{"formula": "bare Ir(111)", "case": "surface Ir atom (bonded to 9 Ir, and to Br and Ti of the adsorbate; 0.1 Å above the adsorbate-free surface's top heavy atom; one of 3 alike) beside intact adsorbed TiBr4, coverage 0.98 per nm²", "xc": "r2SCAN ΔSCF on r2SCAN+rVV10 geometries", "remark": "its lab check passed, but had no case like this", "binding energy of the Ir 4f7/2 photoemission line (zero at the Fermi level, calibrated using one measured line) [eV]": 60.55, "Ir 4f7/2 core-level shift with respect to the substrate line [eV]": -0.26, "initial-state part of BE(Ir 4f7/2) − BE(substrate Ir 4f7/2) [eV]": -0.30, "final-state term of ΔE_B(Ir 4f7/2) relative to the substrate peak [eV]": 0.04}
{"formula": "hafnium(IV) oxide", "sg": "Pca2₁", "case": "Sr atom occupying a Hf lattice site (Sr_Hf), total magnetic moment 1 μB for q = -1 and 0 μB for q = -2", "xc": "DD-r2SCAN", "remark": "one charge is never the lowest (negative U); such values missed their lab check", "E_em^vert (e⁻ capture, initial q = -1) [eV]": 3.70, "vertical optical ionization energy, hole to the valence band, initial charge state -1 [eV]": 3.18}
{"formula": "adsorbate-free Si(100) with buckled Si-Si dimers in a p(2×2) arrangement", "case": "surface Si atom (bonded to 3 Si, and to Cl of the adsorbate; 0.3 Å below the adsorbate-free surface's top heavy atom) beside the adsorbed product of the step SiCl3* → SiCl2* + Cl* (earlier: Si2Cl6 dissociates at its bond to SiCl3; SiCl3 = trichlorosilyl), adsorption density 0.85 nm⁻²", "xc": "HSE06 ΔSCF on r2SCAN+rVV10 geometries", "remark": "its lab check passed, but had no case like this; the product may have lower forms", "E_B(Si 2p3/2) (adsorbate-free surface E_vac = 0, calibrated to one experimental line) [eV]": 105.18, "Si 2p3/2 core-level shift with respect to the substrate line [eV]": 0.89}
{"formula": "cleavage of hydrogen from surface-bound CH₃CCHCCH₃, with CH₃CCHCCH₂ and H both staying adsorbed, on NiAl(100) terminated by aluminum", "xc": "RPBE//rev-vdW-DF2", "E_a from the adsorbed reactant [eV]": 1.31}
{"formula": "an O vacancy near the interface of amorphous Al2O3 on amorphous SiO2", "case": "3.2 Å into the amorphous Al2O3 from interface 2, at a site bonded to 3 Al, Fermi level at the VBM of amorphous Al2O3, against O2 molecules", "xc": "HISS", "remark": "one site in one model; not converged with the cell's size; not checked against measurements", "E^f (q = +1) [eV]": 2.87}
{"formula": "NbC", "sg": "Fm-3m", "case": "Zn migration by the vacancy mechanism, on Nb's site, paired with a vacancy of Nb", "xc": "RPBE on r2SCAN geometries", "remark": "not checked against measurements; the ideal crystal is unstable in this method", "solute–vacancy binding energy (positive = attractive) [eV]": -0.07}
{"formula": "first-order saddle point on the gas-phase ligand-exchange pathway from SiH₂F₂ + AlH₃ to SiH₃F + AlH₂F", "case": "on the S = 0 spin surface", "xc": "ωB97X-D3(BJ)", "r_Si–F (breaking bond) [Å]": 1.90, "Mayer bond index of the breaking Si···F bond": 0.50, "r_Al–H (breaking bond) [Å]": 1.73, "Mayer bond index of the breaking Al···H bond": 0.41, "r(Si–H) for the bond being formed [Å]": 1.65, "Mayer bond index for the forming Si-H bond": 0.53}
{"formula": "InAs (F-43m) with a substitutional nitrogen concentration of 1.1×10²¹ cm⁻³ (6.25% of the arsenic sublattice)", "case": "periodically arranged neutral impurities, cell dimensions from r2SCAN+rVV10 for the undoped crystal, no spin-orbit interaction", "xc": "TASK on r2SCAN geometries", "remark": "not checked against measurements", "E_V(doped) − E_V(undoped) with the host cores aligned [eV]": -0.065, "Bloch character retained by the valence band edge [%]": 91, "N contribution to the valence band maximum [%]": 2.7, "E_C(doped) − E_C(undoped) with the host cores aligned [eV]": -0.568, "Bloch character retained by the conduction band edge [%]": 83, "proportion of the CBM wavefunction residing on N [%]": 5.1}
{"formula": "ordered Ga₀.₈₇₅Al₀.₁₂₅As", "sg": "F-43m", "case": "Ca atom occupying an Al lattice site (Ca_Al), alloy with an ordered atomic arrangement", "xc": "DFT-r2SCAN", "Bader charge on Ca for defect charge state q = 0 [e]": 1.40, "Bader charge on Ca for defect charge state q = -1 [e]": 1.38}
{"formula": "amorphous HfO₂ on single-layer MoS₂", "case": "O atom (bonded to 5 Hf at 2.13 to 2.79 Å; 2.3 Å from the defect's centre; 6.1 Å into the amorphous HfO2 from the other interface) at an O vacancy (charge +2; 6.1 Å into the amorphous HfO2 from the interface) in a stack", "xc": "PBEsol ΔSCF on HSE06+D3(BJ) geometries", "remark": "atoms' shifts narrowly missed their lab check; one small model of the interface; includes a wider rearrangement of the stack", "O 1s binding energy shift relative to the average inside the defect-free amorphous HfO₂ [eV]": 0.41, "initial-state term of the O 1s XPS chemical shift, measured from the mean peak position within the amorphous HfO₂ layer of the model without the defect [eV]": 0.58, "final-state term in ΔE_B(O 1s), taking the interior mean of the defect-free amorphous HfO₂ as zero [eV]": -0.17}
{"formula": "short-circuited RuO₂(100)/Pca2_1-HfO₂(001)/RuO₂(100) heterostructure with each electrode terminated by its O plane", "case": "8 cation planes thick, rutile RuO2 strained to fit the film, abrupt single-domain model, polarization counted from cubic fluorite, polarized from bottom to top, with one O moved from the film's outermost layer into the electrode at the top interface, one per 79 Å², neutral cell, planes counted from the interface that the polarization points away from", "xc": "r2SCAN+rVV10", "remark": "not checked against measurements; an electrode reconstructed", "DOS at the Fermi level in cation layer 1 [per eV per cation]": 0.068, "DOS at the Fermi level in cation layer 2 [per eV per cation]": 0.0041, "DOS at the Fermi level in cation layer 3 [per eV per cation]": 0.00054, "DOS at the Fermi level in cation layer 4 [per eV per cation]": 4.2e-05, "DOS at the Fermi level in cation layer 5 [per eV per cation]": 1.3e-05, "DOS at the Fermi level in cation layer 6 [per eV per cation]": 0.00011}
{"formula": "(110) MgO/ZnO superlattice in the rock-salt structure", "case": "2 and 2 cation planes in turn, stress-free, space group Pmmn, pseudocubic axes a ≤ b", "xc": "DFT-PBEsol", "remark": "the same calculation in PBEsol on the r2SCAN+rVV10 structure missed its lab check", "electronic contribution to the permittivity along a": 4.04, "electronic dielectric constant ε_∞ along b": 4.04, "high-frequency relative permittivity parallel to the c axis": 4.22}
{"formula": "scandium trialuminide", "sg": "Pm-3m", "case": "L12 structure, tension along [100] at a constant pressure of 4 GPa, other stresses relaxed, stress and strain taken relative to the hydrostatic state", "xc": "DFT-r2SCAN", "lateral strain ε_lat parallel to [010] at 1% axial extension [%]": -0.2, "lateral strain ε_lat parallel to [010] at 2.5% axial extension [%]": -0.4, "lateral strain ε_lat parallel to [010] at 5% axial extension [%]": -0.8, "lateral strain ε_lat parallel to [010] at 7.5% axial extension [%]": -1.1, "lateral strain ε_lat parallel to [010] at 10% axial extension [%]": -1.5, "lateral strain ε_lat parallel to [010] at 12.5% axial extension [%]": -1.8}
{"formula": "elementary step CHNH* → CNH* + H* at the Si/Ti-terminated (0001) surface of Ti₅Si₃", "xc": "harmonic transition-state theory on rev-vdW-DF2", "remark": "this method missed its lab check on barriers; the program warned about an electronic state; an adsorbed atom has sunk below the surface; the barrier may be too low, as DFT didn't follow the whole path", "log10 of the reverse rate constant in s⁻¹ at 300 °C, per site at unit coverages": -4.3}
{"formula": "the gas-phase protolysis HfH2I2 + H2 → HfH3I + HI", "xc": "r2SCAN-D4//ωB97X-D3(BJ)", "remark": "the same calculation in ωB97M-V missed its lab check on transition metals' reaction enthalpies", "enthalpy of reaction at 298 K [kJ/mol]": 197.5}
{"formula": "moly disilicide", "sg": "P6₂22", "case": "C40-type, [0001] tensile loading, transverse and shear stresses relaxed", "xc": "DFT-r2SCAN", "remark": "treated as a metal, though r2SCAN gives it a small gap; past the first instability in r2SCAN", "dilatation at 30% applied strain in tension [%]": 20.9, "dilatation at 32.5% applied strain in tension [%]": 22.9}